First-principles data

Formula  Space group  System  Theory  Remark  Result
PtAl2  Fm-3m  Ar migration by the interstitial mechanism, at rest Ar takes a site of Pt and pushes that atom out, under 1 bar of Ar, as if the solution stayed dilute and no compound formed  r²SCAN+rVV10 + harmonic transition-state theory on rescaled r²SCAN geometries and vibrations  not checked against measurements; the lowest interstitial has a host atom off its site, which may take a high barrier to reach; in the undisturbed crystal it would dissolve less, bind to vacancies much more strongly and perhaps move faster; the saddle has a very soft mode, so its vibrations are rough; one saddle of the network is mostly a move of host atoms, with an assumed prefactor; reaching this path from the most stable site may cost more  log10 permeability in atoms/(m·s) at 100 °C -70.0; log10 permeability in atoms/(m·s) at 400 °C -31.6; log10 permeability in atoms/(m·s) at 800 °C -13.7
HfO$_2$ (monoclinic, (010) orientation) between TiN(001) electrode layers  -  O atom (bonded to 1 Mg at 2.05 Å and 3 Hf at 2.11 to 2.19 Å; bonded to the added Mg; 4.3 Å into the monoclinic HfO2(010) from the electrode's outer plane) at Mg on Hf's site (3.2 Å into the monoclinic HfO2(010) from the electrode's outer plane) in a stack  LAK ΔSCF on r²SCAN geometries  atoms' shifts narrowly missed their lab check; one small model of the interface; the stack has a lower, rebuilt form  defect-induced shift in the O 1s binding energy of the same atom -0.28 eV
2×2 adatom structure of clean Si(111)  -  band of the Si-B stretch of BH3 bonded to Si (one mode per cell) at the reacting site after the step B2H6(g) → BH3* + BH3(g) (at an adatom and the nearest rest atom (bare Si and bare Si)), simulation cell of 1.5 nm²  PBEsol  not checked against measurements; the product may have lower forms; rough, from few k-points  in-plane IR intensity per cell (x + y) 3.8 km/mol
Ca-Zr co-doped h-BN-like AlN (16.7% Ca, 16.7% Zr of cation sites), constrained to be planar  -  Al$_{32}$Ca$_8$Zr$_8$N$_{48}$ SQS supercell, one configuration, coherent with wurtzite (0001) at +1% biaxial strain  HSE06 on r²SCAN+rVV10 geometries  this method missed its lab check  calculated band gap (counting any defect levels) 1.64 eV
freestanding (001)-oriented monoclinic ZrO$_2$ (P21/c) thin film with a thickness of 6 cation layers  -  2×1 surface cell, unpassivated surfaces, 1 Ta_Zr and 1 N_O co-doping per 54 Å² supercell, dopants in the first (outermost) cation layer  one-shot HSE06 on r²SCAN+rVV10 orbitals and geometries  not checked against measurements  solution energy, taking up monoclinic TaON and giving off monoclinic ZrO$_2$ -0.122 eV per Ta
clean wurtzite ZnO(10-10) surface  -  reaction ZrCp(NMe2)3 → Zr(C5H5)(NMe2)2* + NMe2* (dissociative adsorption), surface supercell of 1.34 nm²  r²SCAN+rVV10  this method missed its lab check on barriers; a higher saddle may lie on the way; a lower path may exist; crowded by its periodic images; the saddle covers only a later part of the step; the saddle covers only part of the step  E$_a$,rev 0.92 eV
zircon-type hafnium(IV) silicate  -  Ti–vacancy defect pair (Ti$_\text{Hf}$–V$_\text{Si}$), charge -3, spin 1/2, about Cs symmetry, nucleus: O with 1 Si at 1.62 Å and 2 Hf at 2.26 to 2.27 Å, 2.21 Å from the atom with the most spin  DD-PBE0 on HSE06 geometries  -  ¹⁷O isotropic hyperfine coupling constant -83.8 MHz; A$_{dip}$(¹⁷O) (A∥ = A$_{iso}$ + 2A_dip) -13.7 MHz; quadrupolar coupling constant χ of oxygen-17 -3.90 MHz; site spin magnetisation (Voronoi-cell integration) 0.082 electrons
Si$_{0.5}$Ge$_{0.5}$(100)-2×1 with one Cl saturating the dangling bond of each dimer atom  -  etch step (*Ge)(*Si)SiCl2 + HCl(g) → (*Ge)SiCl3 + *SiH (HCl breaking the Si-Si back bond; once the site has reacted with 1 HCl), in-plane cell area of 1.22 nm²  r²SCAN+rVV10  includes the strain of a crowded layer; one random arrangement of the alloy  ΔE$_{ZPE}$ of adsorption into the pre-reaction state 0.02 eV
the aqueous cleavage of the Y-O bond of YF2(H2O)-OY(OH)2(H2O) (a cluster model of Y2O3) by H2O2 (keeping its O-O bond)  -  3 further explicit waters, etchant at 1 mol/L, a path on which the metal first binds the new group  LC-ωPBE-D3(BJ)/SMD//B3LYP-D4  this method missed its lab check; includes the metal's uptake of water; the metal may hold too few waters; forms with a further bridge, which can be much lower, were left out  Gibbs free energy of the reactant complex relative to the separated reactants at 25 °C -74.3 kJ/mol; Gibbs energy of activation Δ‡G for TS1 measured from the isolated reactants (formation of the Y-O bond, 25 °C) -60.7 kJ/mol; Gibbs free energy of the first intermediate (bond intact, new non-water ligand on the metal) relative to the separated reactants at 25 °C -68.9 kJ/mol; Gibbs energy of the 2nd intermediate with respect to the infinitely separated reactants at 25 °C (bond retained, new group other than water coordinated to the metal) -81.1 kJ/mol; G(INT3) − G(separated reactants) at 25 °C with the bond intact and a new non-water group bound to the metal -82.8 kJ/mol; ΔG(TS4) vs. separated reactants (Y–O cleavage, 25 °C) -41.7 kJ/mol
hydroxylated bixbyite Y$_2$O$_3$(111) substrate with 3.1 × 10¹⁴ bridging OH groups/cm²  -  C atom (in C2H6Al; bonded to 3 H and Al; C-Al 1.99 Å) of the adsorbed product of the step O-H* + AlMe3 → O-AlMe2* + CH4, surface coverage 0.52 nm⁻²  r²SCAN+rVV10  the product may have lower forms  d(C–H) 1.10 Å; vertical position with respect to the top non-H surface atom prior to adsorption 2.5 Å
Pb2ZrTiO6  R3m  Au on Ti's site  r2SCAN  -  Bader charge of the Au atom in charge state +1 1.81 e; Bader charge of the Au atom in charge state 0 1.54 e; Bader charge of the Au atom in charge state -1 1.27 e; Bader charge of the Au atom in charge state -3 0.43 e
initially clean amorphous InGaZnO$_4$ after adsorption of 12.0 HCl/nm²  -  removal of one surface atom as H2O(g), cell area 1.16 nm²  HSE06//r²SCAN+rVV10  not checked against measurements; a rebuilt layer, which a real surface needn't reach; an upper bound; one patch of a glass that a learned potential made  minimum removal energy over the sites sampled, any ligands coming from the surface 0.86 eV
gaseous TeH(NiPr2)  -  name: (diisopropylamido)hydridotellurium  CCSD(T)//ωB97X-D3(BJ)  not checked against measurements  VIE 8.11 eV; adiabatic EA with the anion optimized to a complex of weakly interacting fragments 0.78 eV; vertical detachment energy of the anion (weakly bound fragments) 2.32 eV
SiO$_2$/Si(001)  -  added C atom (bonded to 3 H at 1.09 Å and 1 Si at 1.83 Å; 2.7 Å into the amorphous SiO2 from the interface) at a Si dangling bond (backed by three O) with added CH3 (charge 0; 2.8 Å into the amorphous SiO2 from the interface) in a stack  HSE06 ΔSCF  atoms' shifts narrowly missed their lab check; one small model of the interface  Si-VBM-referenced C 1s binding energy E$_b$ with single-line calibration to experiment 283.49 eV
zinc-blende boron monoarsenide  -  Er at the B position  DD-RSH-CAM  not converged with the cell's size; a charge may not be stable; 4f levels left out  trap level E$_t$ − E$_v$ (+/2+) 0.28 eV; trap depth E$_c$ − E$_t$ (+/2+) 1.51 eV
a-In-Zn-O (cation ratio In:Zn = 5:1)  -  nearest metal to an H on metal at an O vacancy holding two H (charge 0)  r2SCAN  such values missed their lab check, which had only other elements; a learned potential made the glass; some sites aren't minima in HSE06; some sites include a lasting rearrangement of the glass  mean magnitude of the ¹¹⁵In quadrupolar coupling constant C_Q over 12 sites where that atom is In 258 MHz; magnitude of the ¹¹⁵In NQCC C_Q, lowest of 12 In-occupied sites 138 MHz; maximum magnitude of the ¹¹⁵In quadrupolar coupling constant C_Q over 12 In sites 397 MHz; standard deviation (1σ) of the magnitude of the ¹¹⁵In quadrupolar coupling constant C_Q over 12 In sites 82 MHz; mean abs(C_Q) of ¹¹⁵In over 6 sites coordinated by 4 O and 1 H 268 MHz; mean abs(C_Q) of ¹¹⁵In over 3 sites coordinated by 5 O and 1 H 303 MHz